{"compound": "ordered In₀.₈Ga₀.₂As", "space_group": "Cm", "system": "neutral In antisite on the As site (In(As)) (site 3 of 5), 30-atom cell, from the pure elements", "method": "MS1", "remark": "doubtful: it includes the strain energy of another functional's geometry", "formation enthalpy [eV]": 2.18}
{"compound": "ordered Cs₀.₅Rb₀.₅NaSe", "space_group": "P4mm", "system": "neutral Rb-site vacancy (V(Rb)), 24-atom cell, from the pure elements", "method": "LDA", "remark": "doubtful: it includes the strain energy of another functional's geometry", "formation enthalpy [eV]": 2.92}